Nb3HfO8 (Imm2) by r²SCAN+rVV10 → volume 12.0 Å³/atom
ScCl3, sheet by r2SCAN meta-GGA → ionisation energy 8.59 eV
scheelite-type AgReO4 by DFT-LDA → calculated direct band gap 1.852 eV
PbHgS2 (P3m1) by DFT (PBE) → mass density 6.251 g/cm3, mean NN distance 2.661 Å, a-axis length 4.273 Å, length of lattice vector c 7.928 Å, ⟨dNN⟩ (Hg site, 4-fold coordination) 2.607 Å
AgSn (P63/mmc) by DFT-LDA → N(E) within ~0.2 eV of EF 0.372 states/eV per atom
BiMnO3 (R3) by DFT-LDA (remark: not the ground state) → total magnetic moment per atom 0.20 μB/atom; vs experimental value: BiMnO3 (phase not stated): saturation moment per atom = 0.72 μB (bulk, low temperature, per perovskite unit cell)
GeSiO4 (P321) by rigid-ion Morse (force field) → volume 18.2 Å³/atom
BiSbN2F2, sheet by PBE+D3(BJ) → electron affinity χ 4.42 eV
B2 TiOs (Pm-3m) by DFT (PBE) (remark: doubtful) → avg. Fermi velocity vF 6.421 10⁵ m/s
Sc5YN6 (P2/m) by SevenNet-l3i5+D3(BJ) (machine-learned potential) → volume 11.8 Å³/atom
RbMnSn4 (Pnma) by DFT (PBE) → formation energy 0.02 eV per atom
Ba2BiNbO6 (P4/mmm), at p = 4.5 GPa by DFT (PBE) → a-axis length 4.280 Å, length of lattice vector c 8.539 Å, mass density 7.138 g/cm3, mean NN distance 2.248 Å, shortest Nb–neighbor distance in the first coordination shell 1.919 Å, maximum distance from Nb to its first-shell neighbors 2.140 Å